formula  symmetry  system  functional  remark  result
organosilica glass (SiCOH) with Si:CH3 = 3:1 (model composition Si30C10O55H30)  -  one H2 molecule, lowest-energy site in one cell, centered 2.82 Å from the nearest atom of the pristine glass, shortest H–H contact 2.76 Å  rev-vdW-DF2 on r2SCAN+rVV10 geometries  not checked against measurements; the glass is a bond-switching model  incorporation energy relative to the isolated gas species (negative if bound) -0.13 eV
cubic zirconium carbide (ZrC)  Fm-3m, no. 225  Cu at the C position (CuC), chemical potentials bounded by the elemental phases or spontaneous vacancy formation, competing compounds not considered  PBEsol on r2SCAN geometries  not checked against measurements  defect formation energy of dissolved Cu, Zr-rich chemical potentials, bulk Cu reference 1.87 eV; defect formation energy of dissolved Cu, C-rich chemical potentials, bulk Cu reference 2.84 eV
an extra Cu atom in amorphous SiOₓ with x = 1.75  -  charge 0, mean over cells' lowest sites  r2SCAN+rVV10 on r2SCAN geometries  not checked against measurements; the glass is a bond-switching model  solution energy relative to bulk Cu 3.17 eV; incorporation energy relative to an isolated Cu atom -0.97 eV
trigonal niobium nitride (Nb2N)  P-31m, no. 162  Cu interstitial (Cu_{i})  PBEsol on r2SCAN geometries  not checked against measurements  solution energy of Cu relative to bulk Cu 4.10 eV
extra molybdenum atom in H-free silicon oxycarbide glass containing 9% C  -  defect charge 0, energetically preferred site of each cell, arithmetic mean over cells  PBEsol on r2SCAN geometries  not checked against measurements; the glass is a bond-switching model  solution energy relative to bulk Mo 4.51 eV; incorporation energy relative to an isolated Mo atom -2.61 eV
amorphous BN with sp² bonding  -  one Ne atom, guest in the most stable position of one cell, its centre 3.11 Å from the nearest atom of the empty glass, nearest guest–host pair Ne–B at 3.11 Å  r2SCAN+rVV10  not checked against measurements; the glass is a bond-switching model  incorporation energy relative to the isolated gas species (negative if bound) -0.18 eV; zero-point energy (ZPE) contribution to the energy of solution 0.01 eV
an extra Ga atom in hydrogenated amorphous silicon carbonitride (SiCN:H) with 39% H  -  charge +2, Fermi level at mid-gap, mean over cells' lowest sites  PBEsol on r2SCAN geometries  not checked against measurements; the glass is a bond-switching model; charge or spin leaves the guest in some cells  solution energy relative to bulk Ga 3.73 eV; incorporation energy relative to an isolated Ga atom 0.66 eV
densified amorphous SiO2  -  one HCl molecule, at one cell's lowest site, centred 3.01 Å from the nearest atom of the undisturbed glass, closest contact H to O 2.04 Å  r2SCAN+rVV10  not checked against measurements; the glass is a bond-switching model; for the intact gas, which may also react with the glass  incorporation energy relative to the isolated gas species (negative if bound) -0.28 eV; zero-point energy (ZPE) contribution to the energy of solution 0.06 eV
cubic RuAl intermetallic  Pm-3m, no. 221  Cl trapped at a vacancy of Al, Cl coordinated by 8 Ru and 6 Al, vacancy formation energy included, Cl referenced to Cl2 gas and removed Al to elemental Al  r2SCAN+rVV10 on rescaled r2SCAN geometries  not checked against measurements  energy of solution ΔE_sol (ZPE not included) 4.12 eV; E_sol incl. r2SCAN ZPE 4.13 eV
single Ca impurity in OSG (SiCOH) with a CH3/Si ratio of 1  -  in charge state +2, EF = (E_VBM + E_CBM)/2, averaged over the most favourable site per cell  DD-PBE0 on r2SCAN geometries  not checked against measurements; the glass is a bond-switching model  incorporation energy relative to an isolated Ca atom -3.40 eV
tetragonal molybdenum nitride (Mo2N)  I41/amd, no. 141  Au at the Mo position (AuMo)  RPBE on r2SCAN geometries  not checked against measurements; the host's order may not be its lowest; the perfect host can distort, which makes this less sure; the ideal crystal is unstable in this method; may not be converged with the cell's size  solution energy of Au relative to bulk Au and bulk Mo 1.60 eV
hydrogen-containing amorphous carbon (36 at.% H, cell formula C96H54)  -  one Xe atom, guest in the most stable position of one cell, its centre 2.79 Å from the nearest atom of the empty glass, nearest guest–host pair Xe–H at 2.85 Å  r2SCAN+rVV10  not checked against measurements; the glass is a bond-switching model  incorporation energy relative to the isolated gas species (negative if bound) -0.36 eV; zero-point energy (ZPE) contribution to the energy of solution 0.01 eV
cubic titanium nitride (TiN)  Fm-3m, no. 225  Ru at the N position (RuN), chemical potentials bounded by the elemental phases or spontaneous vacancy formation, competing compounds not considered  PBEsol on r2SCAN geometries  not checked against measurements  defect formation energy of dissolved Ru, Ti-rich chemical potentials, bulk Ru reference 5.61 eV; defect formation energy of dissolved Ru, N-rich chemical potentials, bulk Ru reference 8.15 eV
Sn interstitial in a-W4N  -  geometry-optimized from the largest cavities, site average  r2SCAN  not checked against measurements; a learned potential made the glass  solution energy relative to bulk Sn 2.13 eV
cubic Rh  Fm-3m, no. 225  substitutional Li (LiRh)  PBEsol on r2SCAN geometries  not checked against measurements  solution energy of Li relative to bulk Li 0.03 eV
a-SiBCN containing 8 at.% H (Si28B24N54C8H10 cell)  -  one CO2 molecule, guest in the most stable position of one cell, its centre 2.78 Å from the nearest atom of the empty glass, nearest guest–host pair O–H at 2.20 Å  r2SCAN+rVV10  not checked against measurements; the glass is a bond-switching model; for the intact gas, which may also react with the glass  incorporation energy relative to the isolated gas species (negative if bound) -0.56 eV; zero-point energy (ZPE) contribution to the energy of solution 0.03 eV